First-principles data

PBEsol gives Ru3Ni5Ge2Si2 (P3m1) an electronic DOS in a window of about ±0.4 eV centered on the Fermi energy of 0.627 states/eV per atom.